When Pt4Cu3 (R3) is calculated with r²SCAN, the density of states within about 0.2 eV of the Fermi energy is 0.754 states/eV per atom. When BaPtInSn2 (Imm2) is calculated with HSE, the density of states within about 0.2 eV of the Fermi energy is 0.342 states/eV per atom, the Hill shear modulus is 26.42 GPa, the Young's modulus E in the Hill approximation is 69.65 GPa, the VRH Poisson's ratio is 0.318, the longitudinal sound speed in the polycrystalline material is 3.427 km/s and the aggregate shear-wave velocity V_S is 1.770 km/s. When Mn2FeGa (F-43m) (-3% biaxial strain in the (001) plane, other dimensions held) is calculated with revTPSS (remark: doubtful), the density of states within about 0.2 eV of the Fermi energy is 0.817 states/eV per atom, the average band velocity magnitude at E_F is 1.583 10⁵ m/s, the spin polarisation of the electronic states near the Fermi level is 91.57 % and the largest on-site spin moment is 2.895 Bohr magnetons. We ran GGA-PBEsol on NbVAl2 (I4/mmm) and found that its density of states within about 0.2 eV of the Fermi energy is 0.643 states/eV per atom, its average band velocity magnitude at E_F is 4.498 10⁵ m/s, its free-carrier plasma energy averaged over all directions is 5.203 eV, its unscreened plasma energy in the basal plane is 4.555 eV, its intraband plasma energy for polarisation parallel to the c axis is 6.303 eV and its directionally averaged resistivity–mean free path product is 9.666 10⁻¹⁶ Ω m². When Lu3C2 (P-3m1) (on the lattice of Y3C2) is calculated with LDA, the density of states within about 0.2 eV of the Fermi energy is 0.397 states/eV per atom. We ran GGA-PBEsol on HfIrAg2 (P4/mmm) and found that its density of states within about 0.2 eV of the Fermi energy is 0.822 states/eV per atom, its average band velocity magnitude at E_F is 3.297 10⁵ m/s, its Hill shear modulus is 37.94 GPa, its Young's modulus E in the Hill approximation is 106.0 GPa, its C11 is 234.5 GPa and its C12 is 202.3 GPa. When MoAu3 (R-3m) (on the lattice of MoPd3) is calculated with r²SCAN, the density of states within about 0.2 eV of the Fermi energy is 0.581 states/eV per atom and the average band velocity magnitude at E_F is 5.875 10⁵ m/s. We ran HSE on Mg4AuCu (I422) and found that its density of states within about 0.2 eV of the Fermi energy is 0.320 states/eV per atom. We ran HSE on HfZrNbTe6 (P3m1) and found that its density of states within about 0.2 eV of the Fermi energy is 0.355 states/eV per atom. We ran r²SCAN on Sc2AlSi2 (P4/mbm) (remark: doubtful) and found that its density of states within about 0.2 eV of the Fermi energy is 0.302 states/eV per atom. When Mo2TiSi3 (Amm2) is calculated with r2SCAN+SOC, the density of states within about 0.2 eV of the Fermi energy is 0.137 states/eV per atom. When SrAu2ZnGa (I-4m2) is calculated with TM, the density of states within about 0.2 eV of the Fermi energy is 0.468 states/eV per atom. When MnIr2 (Cmmm) (+3.6% uniaxial strain along [010]) is calculated with r2SCAN+rVV10, the density of states within about 0.2 eV of the Fermi energy is 0.919 states/eV per atom, the spin polarisation of the electronic states near the Fermi level is 54.12 %, the largest on-site spin moment is 3.482 Bohr magnetons, the strain energy is 16.62 meV atom⁻¹ and the uniaxial stress (tension positive) is 10.63 GPa. When Zr2Si3C5 (I-4m2) is calculated with BEEF-vdW, the density of states within about 0.2 eV of the Fermi energy is 0.099 states/eV per atom. When LaAuZn2 (R3m) is calculated with vdW-DF-C09, the density of states within about 0.2 eV of the Fermi energy is 0.810 states/eV per atom and the average band velocity magnitude at E_F is 3.796 10⁵ m/s. We ran HISS on La3As2Te (Immm) and found that its density of states within about 0.2 eV of the Fermi energy is 0.259 states/eV per atom.